Simulation summary

| Crystal | Space group | System | measured | Functional | Remark | Calculated lowest direct bandgap [eV] |
|---|---|---|---|---|---|---|
| CsLiS | P63/mmc, hexagonal | - | - | r2SCANh | - | 3.492 |
| HfGeO4 | P-4m2 | on the lattice of HfSnO4 | - | DFT (PBEsol) | - | 0.461 |
| AgScO2 | P3m1, trigonal | - | - | HSE06+D3(BJ) | - | 2.001 |
| PbSnAs2 | R3m | - | - | optB86b-vdW | doubtful: the gap is so narrow that the bands may be crossed or inverted | 0.251 |
| Ga4Te3S | P3m1, trigonal | biaxially strained by -2% in the (0001) plane | - | GW (G₀W₀@PBE) | - | 1.019 |
| Hg4Zn4S7Se | P3m1, trigonal | - | - | HSE06 hybrid DFT | - | 1.048 |
| SrAl2ZrO6 | Imm2, orthorhombic | biaxially strained by +1.6% in the (001) plane | - | DFT (PBE) | - | 3.526 |
| rock-salt GaN | Fm-3m | - | GaN (wurtzite, P63mc): band gap 3.4 eV (at Γ) | HSE06 hybrid DFT | - | 4.115 |
| WMo3O12 | Pm, monoclinic | biaxially strained by +2.4% in the (001) plane | - | r2SCAN+rVV10 | - | 3.049 |
| Ca4P2O | I4/mmm | - | - | r2SCAN+rVV10 | - | 1.820 |
| Al6PAs3Sb2 | Pmm2, orthorhombic | uniaxially strained by -2.4% along [010] | - | HSE06@PBE | - | 1.251 |
| PbSi5N8 | Pm, monoclinic | - | - | PBE0@PBE | - | 3.650 |
| Zn2SeTe | P2, monoclinic | - | ZnSe0.5Te0.5 (alloy, F-43m): band gap 2.3 eV | HSE06@PBE | - | 1.296 |
| BrF3 | Cmc21, orthorhombic | +1% (001) biaxial strain, out-of-plane dimension fixed | - | HSE06@PBE | - | 4.049 |
| YNbO4 | P21, monoclinic | biaxially strained by -2% in the (001) plane | unstrained YNbO4 (C2/c): band gap 4.1 eV | r2SCAN meta-GGA | - | 3.373 |
| PbSnHf2O6 | P4/mmm, tetragonal | - | - | WC | - | 1.978 |